Simulation summary

When a neutral ruthenium vacancy in VRuCoSi3 (space group R3m, rhombohedral) (supercell of 24 atoms) is calculated with PBEsol, the average DOS within approximately ±0.4 eV of the Fermi level is 0.555 states/eV per atom.
When the (11-20) surface plane of V4InC2As (space group P-6m2, hexagonal) (7.6 Å thick film) is calculated with PET-OMat-S (machine-learned potential), the surface energy per unit area is 2.16 J/m^2.
We ran PET-OMat-S (machine-learned potential) on Pd3Ni4 (space group R3m, rhombohedral) and found that its frequency of the lowest Γ-point optical mode (negative values denote imaginary frequencies) is 50.72 cm-1.
We ran PET-OMat-S (machine-learned potential) on the (110) surface plane of Y3ScAl4 (space group P4/mmm, tetragonal) (12.4 Å thick film) and found that its surface energy per unit area is 1.11 J/m^2.
We ran r2SCAN on the (001) surface of Mg5Pt6Al (space group Immm) (18.7 Å film) and found that its surface energy per unit area is 1.55 J/m^2.
We ran PET-OMAD-S (machine-learned potential) on aluminum replacing indium in Ti4InSnC2 (space group P-6m2, hexagonal) (1 out of 4) and found that its substitutional energy is 0.10 eV.
We ran HSE06 on a thin (100)-oriented layer of V5Mo2 (around 9 Å thick, {332} surface in the parent cubic setting, substitutional Nb on the outermost V sites) and found that its calculated energy gap is 0.00 eV.
When ZrNi2Si2 (space group I4/mmm) is calculated with r2SCAN, the average DOS within approximately ±0.4 eV of the Fermi level is 0.582 states/eV per atom.
We ran HSE06 on the (001) surface plane of Fe2Pt2Ni5 (space group C2/m, monoclinic) (12.5 Å thick film) and found that its magnetization M is 1.29 μB/atom.
We ran r2SCAN on rhenium replacing iridium in A15 Nb3Ir (1 out of 8) and found that its lattice parameter a is 5.152 Å, its mean dopant-site bond length (CN = 12) is 2.870 Å and its volumetric strain based on volume per atom is 0.127 %.
When the (010) surface plane of SrAuGa2Sn (space group Imm2, orthorhombic) (9.3 Å thick film) is calculated with mBEEF (remark: doubtful: it includes the strain energy of another functional's geometry), the surface energy per unit area is 0.69 J/m^2.
We ran r2SCAN on chromium replacing zinc in LiNbO3-type ZnTiO3 (1 out of 8) and found that its calculated largest gap near EF is 2.156 eV and its calculated energy of the lowest unoccupied state relative to the highest occupied state is 0.000 eV. When undoped ZnTiO3 (R-3) is measured, the band gap is 3.06 eV.
We ran HISS on the (110) surface plane of AuSnSb2 (space group I-42d, tetragonal) (9.0 Å thick film) and found that its E_vac − E_VBM is 4.81 eV.
We ran HSE06 on MgV2ZrO6 (space group R3, rhombohedral) and found that its calculated energy of the lowest unoccupied state relative to the highest occupied state is 2.230 eV and its highest spin moment of any atom is 1.662 μ_B.
When the (110) surface plane of CmO2 (space group Fm-3m, cubic) (9.5 Å thick film) is calculated with HSE06, the magnetization M is 2.00 μB/atom.
We ran MACE-MPA-0 (machine-learned potential) on Ca5MgS6 (space group C2/m, monoclinic) and found that its average volume per atom is 22.5 Å3/atom.
When a sheet of MgZnBi (space group C2/m) (1 layer) is calculated with vdW-DF3-opt2, the average DOS within approximately ±0.2 eV of the Fermi level is 0.205 states/eV per atom.
We ran HSE06 on the (11-20) surface plane of SnGe3Se3Te (space group R3m, rhombohedral) (10.1 Å thick film) and found that its E_vac − E_VBM is 5.02 eV.
We ran PBEsol on Ge substituting for Al in YScPt4Al2 (space group P-6m2) (1 in 8) and found that its substitutional energy is 0.71 eV.
When a neutral nickel vacancy in Ni3Zn4 (space group P6_3/m, hexagonal) (supercell of 28 atoms) is calculated with PBEsol, the average DOS within approximately ±0.4 eV of the Fermi level is 0.550 states/eV per atom.
When germanium replacing antimony (site 3 of 3) in Ga2AlAsSb2 (space group P2, monoclinic) (1 out of 8) is calculated with HSE06 (remark: doubtful: it includes the strain energy of another functional's geometry), the substitutional energy is 0.97 eV.
When a neutral interstitial helium atom in Ti3Ni4As4 (space group I-42m, tetragonal) (relative to the pure elements, supercell of 33 atoms) is calculated with r2SCAN+rVV10 (remark: doubtful: it includes the strain energy of another functional's geometry), the E_form is 0.86 eV.
We ran HSE06 on MoCrAs4 (space group Cm) and found that its calculated energy gap is 0.00 eV.
When ordered PbS0.25Te0.75 (space group C2/m, monoclinic) is calculated with r2SCAN, the calculated energy gap is 1.01 eV.